1. HfZrAg (space group I4mm), (110) surface, 4.5 Å film: hybrid DFT (HSE06) density of states N(E) averaged over approximately EF ± 0.2 eV 1.135 states/eV per atom
2. Ni6BSn2 (space group Fm-3m), (111) surface, 17.4 Å film: vdW-DF3-opt1 density of states N(E) averaged over approximately EF ± 0.2 eV 0.675 states/eV per atom
3. LaYRhCu (space group F-43m): hybrid DFT (HSE06) density of states N(E) averaged over approximately EF ± 0.2 eV 0.556 states/eV per atom, mean Fermi speed 6.367 10⁵ m/s
4. Nb4CrSi3 (space group I4/mcm), (101) slab, slab thickness = 10.9 Å: DFT (PBEsol) density of states N(E) averaged over approximately EF ± 0.2 eV 0.696 states/eV per atom
5. CaVGe3 (space group P63/mmc), (10-10) slab, slab thickness = 5.3 Å: DFT (LDA) (remark: doubtful) density of states N(E) averaged over approximately EF ± 0.2 eV 0.497 states/eV per atom
6. Pd4Cu3Ga2, film, in (10-10) orientation,, slab thickness of about 7 Å, indexed in the ordered cell, Cu atoms nearest the surface replaced with Mn: hybrid DFT (HSE06) density of states N(E) averaged over approximately EF ± 0.2 eV 0.298 states/eV per atom, maximum local spin moment 4.468 Bohr magnetons
7. Ru2NiCu5 (space group P3m1): vdW-DF2 density of states N(E) averaged over approximately EF ± 0.2 eV 0.812 states/eV per atom
8. PdPtSb2 (space group P-3m1), (10-10) slab, slab thickness = 14.3 Å: DFT (PBEsol) density of states N(E) averaged over approximately EF ± 0.2 eV 0.489 states/eV per atom
9. Au5Ag4Zn (space group P4/mmm), (101) slab, slab thickness = 11.4 Å: DFT (PBEsol) (remark: doubtful) density of states N(E) averaged over approximately EF ± 0.2 eV 0.320 states/eV per atom
10. BaIr2PdGa4 (space group R-3m), (11-20) slab, slab thickness = 10.6 Å: optB88-vdW (remark: doubtful) density of states N(E) averaged over approximately EF ± 0.2 eV 0.499 states/eV per atom
11. VTi3C3N (space group R3m), (11-20) slab, slab thickness = 6.0 Å: DFT (LDA) density of states N(E) averaged over approximately EF ± 0.2 eV 0.529 states/eV per atom
12. Hf3TaSe4Te4 (space group Cm), ultrathin sheet, layer count 1: rev-vdW-DF2 density of states N(E) averaged over approximately EF ± 0.2 eV 0.419 states/eV per atom
13. TiPtGa (space group P63/mmc), (11-20) slab, slab thickness = 4.4 Å: DFT (LDA) density of states N(E) averaged over approximately EF ± 0.2 eV 1.023 states/eV per atom
14. V2MoAu (space group P4/mmm): vdW-DF3-opt1 density of states N(E) averaged over approximately EF ± 0.2 eV 1.137 states/eV per atom, mean Fermi speed 2.654 10⁵ m/s
15. YInSn (space group P3m1), (11-20) surface, 9.1 Å film: vdW-DF-cx (remark: doubtful) density of states N(E) averaged over approximately EF ± 0.2 eV 0.278 states/eV per atom
16. TiTaFeCo (space group F-43m), (110) surface, 8.4 Å film: DFT (PBEsol) density of states N(E) averaged over approximately EF ± 0.2 eV 0.822 states/eV per atom, spin polarization P close to the Fermi level 24.95 %, maximum local spin moment 0.852 Bohr magnetons